Calculated properties

When MgPt₃O₆ in Cmmm (at 600 K) is calculated with DFT-r2SCAN, the phonon thermal conductivity (κph) is 13 W/(m K), the κ_lat without phonon-isotope scattering is 13 W/(m K), the κ_lat (grain size 100 nm) is 8.1 W/(m K), the lattice thermal diffusivity is 3.8 mm²/s, the heat capacity at constant volume (Cv) is 3.37 MJ/(m³ K) and the Cv-weighted anharmonic phonon linewidth as % of frequency is 2.2.

When CaLa₂B₁₀O₁₉ in C2 (at 300 K) is calculated with DFT-r2SCAN, the phonon thermal conductivity (κph) is 4.8 W/(m K), the κ_lat without phonon-isotope scattering is 4.8 W/(m K), the κ_lat (grain size 100 nm) is 3.2 W/(m K), the lattice thermal diffusivity is 2.2 mm²/s, the heat capacity at constant volume (Cv) is 2.15 MJ/(m³ K) and the Cv-weighted anharmonic phonon linewidth as % of frequency is 1.1.

We ran r2SCAN+rVV10 on orthorhombic PbO (at 300 K) and found that its lattice contribution to the thermal conductivity parallel to a is 1.4 W/(m K), its LTC along the b-axis is 3.4 W/(m K) and its κ_lat (c axis) is 7.2 W/(m K). Measurements on PbO (phase not stated) find a thermal conductivity of 2.77 W/(m K) (ceramic, 311 K, not fully dense, bulk density 7.98 g/cm3, high vacuum apparatus).

We ran r2SCAN+U+rVV10 on double perovskite Cs2NaFeCl6 in Fm-3m (at 300 K) and found that its phonon thermal conductivity (κph) is 0.88 W/(m K), its κ_lat without phonon-isotope scattering is 0.89 W/(m K), its κ_lat (grain size 100 nm) is 0.76 W/(m K), its lattice thermal diffusivity is 0.61 mm²/s, its heat capacity at constant volume (Cv) is 1.46 MJ/(m³ K) and its Cv-weighted anharmonic phonon linewidth as % of frequency is 5.7.

When Na2Tm2B2TeO10 in P21/c (at 600 K) is calculated with DFT-r2SCAN, the phonon thermal conductivity (κph) is 1.9 W/(m K), the κ_lat without phonon-isotope scattering is 1.9 W/(m K), the κ_lat (grain size 100 nm) is 1.7 W/(m K), the lattice thermal diffusivity is 0.61 mm²/s, the heat capacity at constant volume (Cv) is 3.13 MJ/(m³ K) and the Cv-weighted anharmonic phonon linewidth as % of frequency is 5.1.

When CoPtRuO₆ in P3̄1c (at 600 K) is calculated with r2SCAN+U (remark: metallic, and in good metals electrons carry most of the heat; the lattice part leaves out scattering by electrons, so may be too high), the phonon thermal conductivity (κph) is 4.2 W/(m K), the κ_lat without phonon-isotope scattering is 4.2 W/(m K), the κ_lat (grain size 100 nm) is 3.4 W/(m K), the lattice thermal diffusivity is 1.2 mm²/s, the heat capacity at constant volume (Cv) is 3.59 MJ/(m³ K) and the Cv-weighted anharmonic phonon linewidth as % of frequency is 2.3.

When MgHgS₂ in R3m (at 300 K) is calculated with DFT-r2SCAN, the phonon thermal conductivity (κph) is 3.2 W/(m K), the κ_lat without phonon-isotope scattering is 3.3 W/(m K), the κ_lat (grain size 100 nm) is 2.5 W/(m K), the lattice thermal diffusivity is 2.1 mm²/s, the heat capacity at constant volume (Cv) is 1.55 MJ/(m³ K) and the Cv-weighted anharmonic phonon linewidth as % of frequency is 4.1.

When α-quartz GeO₂ in P3₁21 (at 600 K) is calculated with DFT-r2SCAN, the lattice contribution to the thermal conductivity parallel to a is 2.3 W/(m K), the LTC along the b-axis is 2.3 W/(m K) and the κ_lat (c axis) is 4.8 W/(m K).